{"formula": "NH2 at Al-terminated ZrAl3(110) (D0₂₃ phase)", "xc": "RPBE//rev-vdW-DF2", "remark": "the same calculation in rev-vdW-DF2 missed its lab check", "energy of formation from NH3(g) and H2(g) [eV]": -1.15}
{"formula": "vitreous Zn2SiO4", "case": "reaction Si-O + CH3OH → Si-OCH3 + H-O of one molecule with one Si-O bond, at one 1.58 Å bond picked for a low transition state, with the attacked Si bonded to 4 O, and the leaving O to 1 Si and 1 Zn at an angle of 136° to the bond", "xc": "transition-state theory on r²SCAN+rVV10", "remark": "not checked against measurements; a learned potential made the glass; other bonds change too; includes the molecule's move from another atom, where it may react more easily; rough, as the saddle's unstable mode wasn't resolved; the attacked bond doesn't fully break; a higher saddle may lie on the way; no tunnelling or back reaction", "decadic logarithm of the kinetic prefactor in s⁻¹ with the zero-point vibrational term at 25 °C": 13.2, "decadic logarithm of the kinetic prefactor in s⁻¹ with the zero-point vibrational term at 400 °C": 12.6, "decadic logarithm of the kinetic prefactor in s⁻¹ with the zero-point vibrational term at 900 °C": 12.4}
{"formula": "sandwich of non-crystalline SiO2 between molybdenum (110) slabs enriched in oxygen by 1.8 atoms per nm²", "case": "added Ti atom (bonded to 3 O at 1.88 to 2.04 Å and 2 Mo at 2.59 to 3.51 Å; 2.5 Å into the amorphous SiO2 from the electrode's outer plane) at Ti on Si's site (2.5 Å into the amorphous SiO2 from the electrode's outer plane) in a stack", "xc": "LAK ΔSCF on r²SCAN geometries", "remark": "atoms' shifts narrowly missed their lab check; one small model of the interface; the stack has a lower, rebuilt form; includes a wider rearrangement of the stack; a final state screened by an electron from the metal, up to 1 eV under the poorly screened one; the oxide's binding energies are probably too high", "Fermi-level-referenced Ti 2p3/2 binding energy (calibrated with one measured line) [eV]": 455.32}
{"formula": "O monovacancy next to 2 Al substituted for 2 Hf near the interface of amorphous SiO2 capped with amorphous HfO2", "case": "1.2 Å into the amorphous HfO2 from interface 1", "xc": "r²SCAN", "remark": "one site in one model; one charge is only metastable; the glass itself may hold the carrier; a nearby site is lower; a lower state of another sort isn't counted; includes a wider rearrangement of the stack; the same calculation in HSE06 missed its lab check", "(0/-1) charge transition level above the VBM of amorphous HfO2 [eV]": 5.39, "(0/-2) charge transition level above the VBM of amorphous HfO2 [eV]": 4.68}